Crystal	Space group	System	Theory	Remark	Result
silicon-rich hydrogenated amorphous silicon nitride (SiN:H) with 13% H (modelled as Si52N56H16)	-	one NH3 molecule, at one cell's lowest site, centred 2.41 Å from the nearest atom of the undisturbed glass, closest contact H to H 2.11 Å, at rest	r2SCAN+rVV10	the glass is a bond-switching model; for the intact gas, which may also react with the glass	harmonic wavenumber of the guest with the glass held still (7th highest mode) 410 cm-1; harmonic wavenumber of the guest with the glass held still (8th highest mode) 340 cm-1; harmonic wavenumber of the guest with the glass held still (9th highest mode) 230 cm-1; harmonic wavenumber of the guest with the glass held still (10th highest mode) 180 cm-1; harmonic wavenumber of the guest with the glass held still (11th highest mode) 150 cm-1; harmonic wavenumber of the guest with the glass held still (12th highest mode) 120 cm-1
(1̄11)-oriented monoclinic HfO₂ with a bare surface	-	band of the symmetric Mo-F stretch of F bonded to Mo (one mode per cell) at the reacting site after the step MoF6 → MoF5* + F*, lateral cell size 1.3 nm²	GGA-PBEsol	not checked against measurements; other bonds also changed, which the equation doesn't show; the product may have lower forms; rough, from few k-points	infrared intensity (per cell, summed over both in-plane directions) 44 km/mol
an antiparallel bilayer of CdI2-type ZnBr2 on PtSe2 in AbC AcB stacking	-	sites lettered from the bottom, anions in capitals, strained to a common lattice	HSE06 on r2SCAN+rVV10 geometries	not checked against measurements	valence band maximum relative to the vacuum above (at Γ) -5.949 eV; share of the valence band maximum on layer 1 from the bottom 100 %; share of the valence band maximum on layer 2 from the bottom 0.00 %; conduction band minimum relative to the vacuum above (at 0.44 of the way from Γ to M) -3.993 eV; share of the conduction band minimum on layer 1 from the bottom 98 %; share of the conduction band minimum on layer 2 from the bottom 2 %
zircon-type hafnium(IV) silicate	-	Al incorporated on the Si sublattice paired with B incorporated on the Si sublattice (Al_Si–B_Si), ground-state configuration in each charge state	HSE	the supercell may bias an open shell's anisotropy; not checked against measurements	lowest principal value of the elastic dipole (positive if it expands the crystal) (charge -1, Fermi level at the valence band top) -4.0 eV; middle principal value of the elastic dipole (positive if it expands the crystal) (charge -1, Fermi level at the valence band top) -1.1 eV; highest principal value of the elastic dipole (positive if it expands the crystal) (charge -1, Fermi level at the valence band top) 2.3 eV
a-InGaZnO₄ cooled at a rate of 3 × 10¹² K/s	-	In atom (bonded to 6 O; to 5 O without the defect; 2.72 Å from the defect) at interstitial H (charge -1; as a hydroxyl; nearest metals Zn at 2.5 Å, In at 2.6 Å, In at 2.7 Å, In at 2.7 Å and In at 2.7 Å)	r²SCAN	not checked against measurements; a learned potential made the glass; metals trap two of the electrons, and in HSE06 such forms are almost never as stable as charge +1; includes a lasting rearrangement of the glass; without the cell's charged background, about 0.2 eV higher per unit of positive charge; with the core hole its sign may differ	initial-state In 1s binding-energy shift (relative to its element's mean in the defect-free film) -0.14 eV; initial-state In 1s binding-energy shift (relative to the same atom without the defect) 0.13 eV
Ru diffusion along the fcc-Rh (001) Σ5 twist grain boundary	-	-	GGA-PBEsol	the same calculation in r2SCAN missed its lab check; may depend on the cell's width	activation energy including any defect formation (along [310]) 2.41 eV
reaction CH3OH* → CH3* + OH* on Ru(0001) precovered with 2.9 tmm per nm²	-	1.02 nm² cell, tmm: trimethylenemethane	optB88-vdW//rev-vdW-DF2	the same calculation in rev-vdW-DF2 missed its lab check on clean surfaces' barriers; a lower path, on which other bonds change too, may exist; only an estimate, as no saddle converged; it binds differently on the clean surface	energy of the transition state less that on the clean surface, both relative to the gas 0.66 eV
zinc and titanium co-doped Al₀.₆₇Sc₀.₃₃N, hexagonal BN-like polymorph with planarity enforced, 8.33% and 8.33% of cation sites respectively	-	σ = 0, single SQS configuration, Al₂₄Sc₁₆Ti₄Zn₄N₄₈	r²SCAN	not checked against measurements	lattice constant a 3.459 Å; lattice constant c 4.338 Å
polar orthorhombic (Pca21) HfO₂ with Ba on 3.12% of the cation sites and Ta on 6.25% of the cation sites	-	unstressed, one Hf₂₉Ta₂BaO₆₄ special quasi-random structure, single-domain, long axis labelled 1, positive 3 along the polarization relative to the fluorite parent phase	HSE	not checked against measurements	piezoelectric constant d33 -1.8 pm/V; piezoelectric constant d31 -5.7 pm/V; piezoelectric constant d32 -1.2 pm/V; piezoelectric constant d15 -3.5 pm/V; piezoelectric constant d24 6.8 pm/V; piezoelectric constant d33,f of a clamped film (along c) -3.66 pm/V
gaseous CdBr	-	name: cadmium monobromide	binary-encounter-Bethe (BEB) theory on G0W0 levels//ωB97X-D3(BJ)	not checked against measurements	electron energy at the peak of the ionization cross section 62 eV
wurtzite-type GaN with beryllium substituted on 4.17% and germanium on 4.17% of the cation sites	-	stress-free, single Ga₄₄Be₂Ge₂N₄₈ special quasirandom structure, lowest-barrier path found without constraints for polarization reversal in 48 formula units	r2SCAN+rVV10	not checked against measurements	switching barrier 118.7 meV per formula unit
amorphous Al₂O₃ on (2̄01) β-Ga₂O₃	-	O atom (bonded to 1 H at 1.00 Å and 2 Al at 1.76 to 1.80 Å; bonded to the added H; 1.2 Å into the amorphous Al2O3 from the interface) at an O vacancy with added H (charge +3; 1.6 Å into the amorphous Al2O3 from the interface) in a stack	r2SCAN ΔSCF on HSE06 geometries	atoms' shifts narrowly missed their lab check; one small model of the interface; the glass has partly ordered; includes a wider rearrangement of the stack; atoms move off their sites; the passivant doesn't stay bonded at the defect	core-level O 1s binding-energy shift (relative to the same atom without the defect) 2.56 eV
iridium monosilicide (IrSi)	Pnma	Ag diffusion by exchange with a vacancy, Si-substitutional, in a pair with V_Si, axes chosen so that c > a > b, rich limits at Δμi = 0 or zero vacancy formation energy, whichever is reached first, without other compounds	RPBE on r2SCAN geometries	the same calculation in r2SCAN missed its lab check; diffusion in real samples may be far faster	activation energy of diffusion with equilibrium vacancies (Ir-rich) 2.43 eV; activation energy of diffusion with equilibrium vacancies (Si-rich) 3.76 eV
bixbyite diindium trioxide	-	N in an interstitial position (Nᵢ), N_defect = 1e20 cm^-3, charge state +3, free-carrier scattering omitted	HSE06 (partly with r2SCAN force constants) + T-matrix and Boltzmann transport	the same calculation in r2SCAN missed its lab check on dopants that give free carriers; the defect's scattering is probably a little low; rough, as an atom is too loosely held to be harmonic	mean phonon-defect scattering rate from the force-constant change alone (0.5 THz) 0.15 ns⁻¹; mean phonon-defect scattering rate from the force-constant change alone (1 THz) 2.3 ns⁻¹; mean phonon-defect scattering rate from the force-constant change alone (1.5 THz) 12 ns⁻¹; mean phonon-defect scattering rate from the force-constant change alone (2 THz) 43 ns⁻¹; mean phonon-defect scattering rate from the force-constant change alone (3 THz) 120 ns⁻¹; mean phonon-defect scattering rate from the force-constant change alone (4 THz) 110 ns⁻¹
amorphous In-Ga-Zn oxide (In:Ga:Zn = 2:3:1)	-	O atom (neighbours Ga at 1.99 Å (which has 5 O), Ga at 2.04 Å (5 O), In at 2.13 Å (4 O), In at 2.20 Å (6 O); 2.48 Å from the defect) at interstitial H (charge -1; as H on metal; nearest metals Ga at 1.7 Å, In at 1.9 Å, Ga at 2.8 Å, Ga at 3.0 Å and Ga at 3.0 Å)	r2SCAN ΔSCF	not checked against measurements; a learned potential made the glass; usually not the lowest form at this charge; without the cell's charged background, about 0.2 eV higher per unit of positive charge	core-level O 1s binding-energy shift (relative to its element's mean in the defect-free film) -0.26 eV
non-crystalline In-Zn oxide of metal composition In:Zn = 1:2	-	Zn atom (bonded to 4 O; 3.78 Å from the defect) at an O vacancy (charge 0; the missing O was bonded to 3 In and 2 Zn; nearest metals Zn at 1.6 Å, In at 1.9 Å, In at 2.4 Å, Zn at 2.4 Å and In at 2.7 Å)	HSE06 on r2SCAN geometries	such values missed their lab check; a learned potential made the glass; includes a lasting rearrangement of the glass	quadrupole coupling C_Q of ⁶⁷Zn -14.4 MHz
isolated neutral Os–Hg atom pair	-	Hg → Os (at rest), vs. E_lab, classical scattering on the repulsive part of V(r), lowest state found	scalar-relativistic r2SCAN	not checked against measurements	nuclear stopping cross section (at 205 eV) 596 eV Å²; nuclear stopping cross section (at 616 eV) 1180 eV Å²; nuclear stopping cross section (at 2054 eV) 2350 eV Å²; nuclear stopping cross section (at 6163 eV) 4120 eV Å²
reaction Ir(C2H4)(Cp)* → Ir(Cp)* + C2H4* on Ir(111)	-	-	harmonic transition-state theory on RPBE//rev-vdW-DF2	an adsorbate's ring lies on the surface, and has nearly left its metal; the barrier may be far too high, as the path may not begin at the reactant's lowest pose	log10 of the forward rate constant in s⁻¹ (200 °C) 6.2; log10 of the forward rate constant in s⁻¹ (300 °C) 7.6; log10 of the forward rate constant in s⁻¹ (400 °C) 8.5
ordered Mg₀.₅Zn₀.₅O	Pmc2₁	K incorporated on the Mg sublattice (K_Mg), chemically ordered alloy	r2SCAN with HSE06 band edges + a polaron self-interaction correction	this method missed its lab check on levels	zero phonon line (electron capture at charge 0) 2.45 eV; relaxation energy (electron capture at charge 0) 0.76 eV; mean phonon energy (electron capture at charge 0) 55 meV; lower bound on the Huang Rhys factor (electron capture at charge 0) 13.9; classical barrier to nonradiative capture (electron capture at charge 0) 0.92 eV; emission width at 300 K (electron capture at charge 0) 0.54 eV
TiAlN2	I41/amd	I trapped at a vacancy of Al, I next to 6 N and 1 Ti, one Ti atom moved from its own site to a site of Al	RPBE on rescaled r2SCAN geometries	not checked against measurements; the small cell strains the interstitial, raising its energy; the lone vacancy reconstructs, with one Ti atom moved from its own site to a site of Al	binding energy of interstitial I to the vacancy (positive if they attract, without zero-point energy) 3.68 eV; binding energy of interstitial I to the vacancy (positive if they attract, with zero-point energy from r2SCAN) 3.69 eV
ZrC	Fm-3m	added Au atom, having taken the site of one C, which it pushed off	r²SCAN	-	Bader charge of Au -1.03 e; magnetic moment of Au 0 μB; relaxation volume 28.7 Å³; shortest Au-Zr distance 2.60 Å; shortest Au-C distance 2.67 Å
gallium mononitride (GaN)	P6₃mc	substitutional Cu on the Ga site at a pure-edge threading dislocation (b = a), Burgers vector 1/3⟨11-20⟩, line along [0001], glide plane (1-100), core structure: 5/7 ring, one defect per 10.4 Å of line	HSE06 on r2SCAN geometries	not checked against measurements	most stable charge state (at the core, Fermi level 51% of the way up the gap) 0.00 e; most stable charge state (in the bulk, Fermi level 51% of the way up the gap) -1 e; transition level above the bulk valence band (+1/0, in the bulk) 0.30 eV; transition level above the bulk valence band (0/-1, in the bulk) 0.99 eV; transition level above the bulk valence band (-1/-2, in the bulk) 2.94 eV
the reactant complex of the gas-phase ligand exchange SiHCl(CH3)2 + BH3 → SiH2ClCH3 + BH2CH3	-	singlet	ωB97X-D3(BJ)	-	B-C distance (bond that the reaction forms) 3.18 Å; B-C Mayer bond order (bond that the reaction forms) 0.00
CoSi	P213	free-standing 0.76 nm thick (111) film, 12 atomic layers, unlike faces with the top one Co-terminated and cut 0.71 Å above the next Si layer, with 3 F atoms/nm² adsorbed in an ordered layer on the top face	r²SCAN	magnetic here, unlike the bulk, perhaps spuriously	height of F above the film's highest atom 1.37 Å; shortest distance from adsorbed F to Si 1.64 Å